Computed values

Formula, System, Theory, Remark, ν̃_harm [1/cm]
"SiO2(101) (α-cristobalite, 4.9 single silanols/nm²)", "band of the bend of OH bonded to Ru and Si (one mode per cell) at the reacting site before the step O-Ru(C5H5)* + HCOOH → O-Ru(O2CH)* + CpH (earlier: RuCp2 binds at O-H and loses Cp as CpH), slab model with a cell area of 1.6 nm²", r2SCAN+rVV10, such values missed their lab check in r2SCAN+rVV10, 972